Computed values

crystal	space group	case	functional	remark	result
Ti3C2N	Immm	-	r2SCAN	-	rms atomic displacement of titanium per Cartesian direction at 298 K 0.052 Å; rms atomic displacement of carbon per Cartesian direction at 298 K 0.056 Å; rms atomic displacement of nitrogen per Cartesian direction at 298 K 0.057 Å
InTa7O19	P-6c2	-	r2SCAN	without LO-TO splitting	highest Γ-point phonon frequency 996 1/cm
SnSr3S4	Pmm2	-	r2SCAN+rVV10 and r2SCAN	-	Fröhlich coupling constant α for electrons 1.77; electron-polaron binding energy Eb 51 meV; conduction-band polaron mass 0.50 mₑ; hole polaron coupling constant (Froehlich alpha) 1.56; polaron binding energy Ep (holes) 45 meV; m* (hole polaron) 0.41 mₑ
TaCrBa2O6	Fm-3m	at a temperature of 300 K	r2SCAN+U	-	phonon frequency below which 50% of the heat is carried 76 1/cm; phonon frequency below which 90% of the heat is carried 277 1/cm